Task: estimate the LDA result for MoPt₅ in No. 8.
Answer: mean atomic volume 14.7 Å^3/atom

Q: What does PBE give for ordered InP₀.₅As₀.₂₅Sb₀.₂₅ in No. 160?
A: The mean atomic volume is 29.6 Å^3/atom.

Q: What does vdW-DF-C09 give for Ti3CrN4 in Pm-3m?
A: The density of states within about 0.2 eV of the Fermi energy is 0.387 states/eV per atom, the electron spin polarization in an energy window around E_F is -4.02 % and the largest atomic spin magnetic moment is 2.094 μ_B.

Task: estimate the vdW-DF result for dinickel germanide in No. 194 (under 3 GPa).
Answer: mean atomic volume 12.4 Å^3/atom